1. Ga6 Lu1 N8 Sc1 in C2/m: HSEsol calculated smallest direct gap 1.302 eV
2. Co1 Cu2 Ni1 in P4mm, (001)-plane biaxial strain: -3.6%: EAM (force field) volume 11.1 Å³ per atom
3. cobalt disilicide in I4/mmm: WC (remark: doubtful: it includes the strain energy of another functional's geometry) energy relative to the Cmce structure 345.9 meV/atom
4. Ba2TiSnO6 in P4/mmm, +1% biaxial strain in the (110) plane: r²SCAN volume 13.6 Å³ per atom
5. Na2 Nb1 O6 Ta1 in R3: SevenNet-0 (machine-learned potential) (remark: without LO-TO splitting) highest zone-center phonon frequency 899 cm⁻¹
6. lanthanum tritelluride in Cmcm, +2% strain applied along the [010] axis: PBE+D3(BJ) longest distance from Te to its first shell of neighbours 3.408 Å, mean transverse strain -0.165 %
7. Mo1 N4 Zr3 in Cmmm, under 6 GPa pressure: PBE+rVV10L density of states within about 0.2 eV of the Fermi level 0.311 states/eV per atom
8. C1 Pb1 Si1 Sn1, atomically thin sheet: GGA-PBE lattice constant a 3.128 Å, lattice constant b 3.455 Å, mean distance to the nearest neighbour 2.214 Å, height between the outermost atoms 4.780 Å
9. Fe3 Ge8 Mn1 in C222, +2% strain applied along the [010] axis: DFT-LDA lattice constant a 4.830 Å, lattice constant b 8.300 Å, lattice constant c 8.113 Å, density 8.205 g/cm³, mean distance to the nearest neighbour 2.470 Å, shortest distance from Ge to its first shell of neighbours 2.480 Å
10. O6 Sr2 Ti1 Zr1 in P4/mmm: GGA-PBE density 5.063 g/cm³, mean distance to the nearest neighbour 2.157 Å, lattice constant a 4.079 Å, lattice constant c 8.088 Å, mean distance from the Zr site to its 6 nearest neighbours 2.065 Å
11. Ge1 Si3 Ta1 Ti1 in C222: r²SCAN volume 14.6 Å³ per atom
12. S3 Se4 Te1 Zr4 in Cm, constrained to the Mo4S3Se4Te lattice: DFT-LDA calculated band gap 0.00 eV
13. Hf1 O8 Ti1 V2 in P2, under 1.5 GPa pressure: GGA-PBEsol net magnetic moment 0.17 μB per atom
14. B6 N5 Sb1 in R32: r²SCAN calculated smallest direct gap 1.290 eV
15. hexagonal molybdenum monophosphide, under biaxial strain of +2% in the (10-10) plane, other dimensions fixed: vdW-DF-cx density of states within about 0.2 eV of the Fermi level 0.404 states/eV per atom, mean Fermi velocity 6.016 10⁵ m/s, energy relative to the unstrained cell 19.70 meV/atom, mean in-plane stress, positive in tension 10.76 GPa
16. Li1 Se6 Ti3 in P-3m1: DFT-LDA formation energy -1.27 eV per atom
17. delta-NbNi3, (001)-plane biaxial strain: -1%: GGA-PBE calculated band gap 0.00 eV
18. La2 Lu2 Si3 in P-6m2, under 1.5 GPa pressure: LAK density of states within about 0.2 eV of the Fermi level 1.006 states/eV per atom
19. Ga1 In1 N3 Y1 in C2/m: GGA-PBE formation energy -0.42 eV per atom
20. TiNbTe4 in P-6m2, at 4 GPa: rev-vdW-DF2 lattice constant a 3.616 Å, lattice constant c 13.22 Å, density 7.224 g/cm³, mean distance to the nearest neighbour 2.764 Å, mean distance from the Ti site to its 6 nearest neighbours 2.746 Å
21. Ge1 Sb1 Sc1 Te4 in I-4m2, -0.75% strain applied along the [001] axis: GGA-PBE volume 31.0 Å³ per atom
22. Al2 Ga1 In1 Sb4 in P1, P1 site ordering, fraction of unlike pairs = 58%: GGA-PBEsol (remark: doubtful: the gap is so narrow that the bands may be inverted) hole mass (harmonic mean over directions) 0.055 m_e
23. Hg2SO4 in P2/c, -3% biaxial strain in the (001) plane, other dimensions held: r2SCAN+D3(BJ) mean distance to the nearest neighbour 1.675 Å, shortest distance from O to its first shell of neighbours 1.455 Å, longest distance from O to its first shell of neighbours 1.502 Å
24. Ga2 Lu1 Pt1 in P4/mmm: GGA-PBEsol (remark: doubtful) density 12.19 g/cm³